Computed values

InV7O18 (C2) / r2SCAN+U / modulus of rigidity 22 GPa / Young's modulus (Y) 56 GPa
LiNb₃ (P4/mmm) / PBEsol / total magnetic moment per atom 0.0 μB/atom
Ca₂ZrN₂ (R-3m) / r2SCAN+rVV10 / spectral width of the transparent region above the lowest plasmon frequency 0.00 eV / width of the energy window where the principal components of Re ε differ in sign 0.81 eV / CIELAB chroma 23 / L* 57 / a* 22 / b* value 4
Hf₃V₄O₁₆ (P-4m2), NM calculation / r2SCAN+U / mass density 5.84 g/cc
LiBe₂AlS₄ (Pc), temperature: 300 / Boltzmann equation in r2SCAN / direction-averaged lattice contribution to the thermal conductivity at 300 K from Boltzmann transport theory at the r2SCAN level 27.46 W/mK / lattice thermal conductivity along the least conductive direction at 300 K (r2SCAN) 24.6 W/mK / ratio of κ_L in the most conductive direction to that in the least conductive at 300 K (Boltzmann transport, r²SCAN) 1.23 / mean relative phonon linewidth at 300 K (BTE, r2SCAN) 0.63 % / fractional contribution of intermode tunnelling to κ_ph at T = 300 K from the phonon Boltzmann equation in r2SCAN 0.50 %
PtAu₂Al₆ (Immm) / r2SCAN, harmonic / lowest zone-centre optical mode frequency calculated with r2SCAN (negative if imaginary) 79 1/cm / largest vibrational wavenumber at the Brillouin-zone centre (r2SCAN, LO shift omitted) 325 1/cm / softest cell-doubling zone-boundary phonon in r2SCAN (imaginary frequencies given as negative) 44 1/cm / r2SCAN imaginary soft-mode frequency (most negative value, 0 if none) 0 1/cm / max. phonon freq. (r2SCAN) 339 1/cm / avg. phonon freq. (DFT, r2SCAN) 205 1/cm
VMo₄GeB₂ (I4/mcm) / linear response in r2SCAN / electron-phonon interaction constant λ 0.53
HfGeBr₃Cl₃ (R3) / Meep, on r2SCAN with the gap of HSE06 / extinction ratio of the wire-grid polariser at a wavelength of 193 nm 22.6 dB / optical transmission through the wire-grid polarizer (WGP) at 193 nm 29 %
BiAl₂Te₄ (P4/nnc) / r²SCAN / heat of formation -0.5 eV atom⁻¹
NaHgAsS₄(211) surface (I-4) / r2SCAN+rVV10 (remark: perhaps lowered by a distortion) / E_surf 0.4 J m-2
SrPbDyTaO6 (P21/c) / r²SCAN / modulus of rigidity 64 GPa / Young's modulus (Y) 163 GPa
NaSrCdAlS₄(010) surface (Pc) / r²SCAN / ionization potential 5.3 eV